First-principles data

| crystal | space group | theory | result | measured |
|---|---|---|---|---|
| FeB-type titanium monosilicide | - | r2SCAN | bare conduction-electron plasma energy Ep 2.52 eV; lowest bulk plasmon energy 18.93 eV; solar absorptance at zero transmittance 45 %; fraction of daylight transmitted by a 10-nm-thick film 27 %; spectral width of the hyperbolic regime 0.00 eV; average interband dielectric loss factor ε″ over the 800–2500 nm band 40 | - |
| Mg3Rh2Ag | Cmmm, orthorhombic | r2SCAN | bulk modulus B0 108 GPa | - |
| KAmGeS4 | P21 | r2SCAN+rVV10 shifted to the HSE06 gap | n(589 nm) nearly ⊥ ab 2.29; nb(589 nm) 2.51; principal refractive index at 589 nm (4° from a) 2.65 | - |
| olivine-type Mn2SiS4 | Pnma | r2SCAN | Si-site Vzz -0.88 ×10²¹ V/m²; η of the EFG at Si 0.39 | - |
| C15H17N3O2 | P-1, triclinic | r2SCAN+rVV10 | average volume per atom 8.6 Å^3/atom | - |
| Tl2NpO2Cl4 | C2/m, monoclinic | r2SCAN+U | VBM offset between the two spin channels 0.07 eV; spin splitting between the conduction band edges 0.57 eV | - |
| V2WAl | P4/mmm, tetragonal | r2SCAN | (ρλ)_max (worst transport axis) 43.2 ×10⁻¹⁶ Ω m² | - |
| Zr2Ni5Ir | Pbam, orthorhombic | r2SCAN | bare conduction-electron plasma energy Ep 3.27 eV; minimum unscreened plasma energy over polarizations 3.00 eV; lowest bulk plasmon energy 14.89 eV; solar absorptance at zero transmittance 41 %; fraction of daylight transmitted by a 10-nm-thick film 10 %; spectral width of the hyperbolic regime 0.00 eV | - |
| Hf2RuZn | P4/mmm | r2SCAN | electronic density of states N(EF) with SO coupling 0.29 per eV per atom; cohesive energy including spin-orbit coupling 5.40 eV per atom | - |
| Rb4NaCd3F12 | Im-3m, cubic | r2SCAN | Rb-site Vzz -1.37 ×10²¹ V/m²; η of the EFG at Rb 0.00; size of the Rb NMR quadrupolar coupling CQ 4.41 MHz; highest ν_NQR(Rb) 2.21 MHz; Na-site Vzz 0.00 ×10²¹ V/m²; Cd-site Vzz -4.05 ×10²¹ V/m² | - |
| La4Ga | P-421c, tetragonal | r2SCAN | theoretical band-gap energy 0.00 eV | - |
| Cs2LiRhI6 | P-3m1 | r2SCAN+rVV10 | E_hull 1 meV per atom; atomization energy per atom 2.91 eV per atom; ρ 5.01 g/cm^3; formation energy E_f calculated with spin–orbit coupling (SOC) -1.124 eV per atom | - |
| Mg2MnHfO6 | R3, rhombohedral | r2SCAN+U | average volume per atom 10.4 Å^3/atom | - |
| Cs2PdSe8 | I41/acd, tetragonal | r2SCAN+rVV10 | theoretical band-gap energy 1.37 eV | - |
| NaZn3(H2AsO4)(AsO4)2 | C2/c, monoclinic | r2SCAN shifted to the HSE06 gap | static refractive index n(0) 1.76; high-frequency dielectric constant 3.10; index of refraction n for 589 nm light 1.78; long-wavelength Δn 0.035; birefringence at 589 nm 0.036; Abbe number (νd) 49 | refractive index = 1.745 (o'danielite, at 589 nm, least principal value, natural sample with 2.9% MgO) |
| LuCrB4 | Pbam, orthorhombic | r2SCAN | B 2p orbital occupancy per atom 2.5; occupied B 2p band centre relative to EF -4.69 eV | - |